Calculations on YAu2Al3 (space group C2/m) with DFT-r2SCAN yield an unscreened free-electron (Drude) plasma energy of 3.98 eV, a minimum unscreened plasma energy over polarizations of 2.99 eV, a position of the lowest plasmon resonance of 14.51 eV, a Q_LSP (−ε′/ε″) at 633 nm of 0.01, a fraction of incident sunlight absorbed by an opaque specimen of 39 % and a visible light transmission (VLT) through a 10 nm film of 24 %.

With DFT-r2SCAN, we obtain for VNiIr6 (space group Fmmm, #69) an unscreened free-electron (Drude) plasma energy of 5.52 eV, a minimum unscreened plasma energy over polarizations of 4.80 eV, a Q_LSP (−ε′/ε″) at 633 nm of 0.47, a fraction of incident sunlight absorbed by an opaque specimen of 25 %, a visible light transmission (VLT) through a 10 nm film of 9 % and a spectral extent of optical hyperbolicity of 0.00 eV.

With DFT-r2SCAN, we obtain for ScMo2Al (space group P4mm, #99) an unscreened free-electron (Drude) plasma energy of 3.22 eV, a minimum unscreened plasma energy over polarizations of 1.98 eV, a position of the lowest plasmon resonance of 16.93 eV, a fraction of incident sunlight absorbed by an opaque specimen of 43 %, a visible light transmission (VLT) through a 10 nm film of 13 % and a spectral extent of optical hyperbolicity of 0.00 eV.

With DFT-r2SCAN, we obtain for Sc2HfTaC4 (space group P2/m, #10) an unscreened free-electron (Drude) plasma energy of 4.89 eV, a minimum unscreened plasma energy over polarizations of 4.76 eV, a position of the lowest plasmon resonance of 21.11 eV, a Q_LSP (−ε′/ε″) at 633 nm of 0.06, a fraction of incident sunlight absorbed by an opaque specimen of 45 % and a visible light transmission (VLT) through a 10 nm film of 38 %.

With DFT-r2SCAN, we obtain for CaInGa (space group C2/m, #12) an unscreened free-electron (Drude) plasma energy of 3.81 eV, a minimum unscreened plasma energy over polarizations of 2.95 eV, a position of the lowest plasmon resonance of 12.14 eV, a fraction of incident sunlight absorbed by an opaque specimen of 41 %, a visible light transmission (VLT) through a 10 nm film of 14 % and a spectral extent of optical hyperbolicity of 0.00 eV.

Calculations on HfPt6Al (space group P4/mmm) with DFT-r2SCAN yield an unscreened free-electron (Drude) plasma energy of 3.55 eV, a position of the lowest plasmon resonance of 21.39 eV, a fraction of incident sunlight absorbed by an opaque specimen of 44 %, a visible light transmission (VLT) through a 10 nm film of 15 %, a spectral extent of optical hyperbolicity of 0.00 eV and an interband ε_2 averaged over 800–2500 nm of 22.

Calculations on PtCu5 (space group C2/m, #12) with DFT-r2SCAN yield an unscreened free-electron (Drude) plasma energy of 6.65 eV, a minimum unscreened plasma energy over polarizations of 6.29 eV, a Q_LSP (−ε′/ε″) at 633 nm of 0.68, a fraction of incident sunlight absorbed by an opaque specimen of 30 %, a visible light transmission (VLT) through a 10 nm film of 28 % and a spectral extent of optical hyperbolicity of 0.00 eV.

Calculations on PdPt2Ga6 (space group P-3m1, #164) with DFT-r2SCAN yield an unscreened free-electron (Drude) plasma energy of 7.84 eV, a minimum unscreened plasma energy over polarizations of 7.58 eV, a position of the lowest plasmon resonance of 14.77 eV, a Q_LSP (−ε′/ε″) at 633 nm of 2.3, a fraction of incident sunlight absorbed by an opaque specimen of 22 % and a visible light transmission (VLT) through a 10 nm film of 47 %.

With DFT-r2SCAN, we obtain for Hf2Zn2C (space group R-3m, #166) an unscreened free-electron (Drude) plasma energy of 3.57 eV, a minimum unscreened plasma energy over polarizations of 2.46 eV, a position of the lowest plasmon resonance of 16.19 eV, a Q_LSP (−ε′/ε″) at 633 nm of 0.37, a fraction of incident sunlight absorbed by an opaque specimen of 37 % and a visible light transmission (VLT) through a 10 nm film of 18 %.

Calculations on TiNb2C2 (space group C2/c, #15) with DFT-r2SCAN yield an unscreened free-electron (Drude) plasma energy of 3.64 eV, a minimum unscreened plasma energy over polarizations of 2.56 eV, a position of the lowest plasmon resonance of 22.30 eV, a fraction of incident sunlight absorbed by an opaque specimen of 45 %, a visible light transmission (VLT) through a 10 nm film of 25 % and a spectral extent of optical hyperbolicity of 0.00 eV.

With DFT-r2SCAN, we obtain for YHfPt (space group Pnma, #62) an unscreened free-electron (Drude) plasma energy of 2.48 eV, a minimum unscreened plasma energy over polarizations of 2.39 eV, a position of the lowest plasmon resonance of 13.66 eV, a fraction of incident sunlight absorbed by an opaque specimen of 51 %, a visible light transmission (VLT) through a 10 nm film of 32 % and a spectral extent of optical hyperbolicity of 0.00 eV.

Calculations on CaCdPb (space group P-62m, #189) with DFT-r2SCAN yield an unscreened free-electron (Drude) plasma energy of 2.11 eV, a minimum unscreened plasma energy over polarizations of 1.99 eV, a position of the lowest plasmon resonance of 10.64 eV, a Q_LSP (−ε′/ε″) at 633 nm of 0.04, a fraction of incident sunlight absorbed by an opaque specimen of 42 % and a visible light transmission (VLT) through a 10 nm film of 16 %.